Al segregated at the Σ9 (221)[1-10] symmetric tilt grain boundary in fcc Ir (one solute atom per 0.89 nm²) was studied in r²SCAN (remark: not checked against measurements), where its surface segregation energy from a substitutional site in bulk Ir, solute at its most stable site on either fracture surface (negative if bound) equals -0.79 eV.